DFT results

optB88-vdW//rev-vdW-DF2 predicts that surface decomposition of SiBr3I* to SiBr2I* + Br* on the Si termination of Mo3Si(110) (remark: the same calculation in rev-vdW-DF2 missed its lab check; DFT didn't follow the whole path) has an energy barrier for the surface reaction from the adsorbed initial state of 0.02 eV and an apparent activation energy relative to the gas-phase reactant of -0.93 eV.
optB88-vdW//rev-vdW-DF2 gives the dissociation step *Al(C2H5)2Cl → *Al(C2H5)Cl + *C2H5 on the (110) facet of IrAl terminated by both Al and Ir (remark: the same calculation in rev-vdW-DF2 missed its lab check) an energy barrier for the surface reaction from the adsorbed initial state of 0.04 eV and an apparent activation energy relative to the gas-phase reactant of -2.03 eV.
r²SCAN+rVV10//rev-vdW-DF2 gives the decomposition of adsorbed HCO to adsorbed CO and adsorbed H on the nitrogen-terminated (10-11) face of ε-TaN (remark: the same calculation in rev-vdW-DF2 missed its lab check; the saddle has no imaginary mode on a rigid slab; the barrier may be too low, as DFT didn't follow the whole path) an energy barrier for the surface reaction from the adsorbed initial state of 1.67 eV.
r²SCAN+rVV10//rev-vdW-DF2 predicts that the reaction Ir(acac)(CO)2* → Ir(acac)(CO)* + CO* on Ir(111) (acac: acetylacetonate) (remark: the same calculation in rev-vdW-DF2 missed its lab check) has an energy barrier for the surface reaction from the adsorbed initial state of 0.35 eV and an apparent activation energy relative to the gas-phase reactant of -3.22 eV.